crystal; space group; case; functional; remark; defect formation enthalpy ΔHf [eV]
Y3Sc4InN8; Cm; neutral point defect Sc_Y (site 1 of 3), 32-atom cell, μi = μi(pure element); optB86b-vdW; doubtful: it includes the strain energy of another functional's geometry; -0.4
CaAuBi; Cmc21; neutral Au vacancy, 24-atom cell, from the pure elements; SG4; doubtful: it includes the strain energy of another functional's geometry; 0.5